First-principles data

According to r2SCAN+rVV10, monoclinic CsNiPaTe3 (space group P2_1/m) has a Ni spin moment magnitude (with SOC) of 0.09 μ_B, a Pa spin moment magnitude (with SOC) of 0.18 μ_B and a total spin mag. moment incl. SO coupling of 0.11 μB per formula unit.
According to r2SCAN+rVV10, tetragonal YbCl3 (space group P4_2/mnm) has an Yb spin moment magnitude (with SOC) of 0.80 μ_B.
According to r2SCAN, tetragonal NpPd2Si2 (space group I4/mmm) has a Np spin moment magnitude (with SOC) of 3.54 μ_B.
At the r2SCAN level, hexagonal TiRhSn (space group P6_3/mmc) shows a Ti spin moment magnitude (with SOC) of 0.35 μ_B.
According to r2SCAN, Ta2NbCo9 (space group R-3m) has a Ta spin moment magnitude (with SOC) of 0.27 μ_B, a Nb spin moment magnitude (with SOC) of 0.35 μ_B and a total spin mag. moment incl. SO coupling of 5.65 μB per formula unit.
At the r2SCAN+rVV10 level, Cs2AgYbBr6 (space group Fm-3m) shows an Yb spin moment magnitude (with SOC) of 0.64 μ_B.
According to r2SCAN, monoclinic Ba2Am(BO3)2 (space group C2/m) has an Am spin moment magnitude (with SOC) of 5.91 μ_B and a total spin mag. moment incl. SO coupling of 6.84 μB per formula unit.
According to r2SCAN+U, monoclinic Tl2NiSnO6 (space group C2) has a Ni spin moment magnitude (with SOC) of 1.70 μ_B.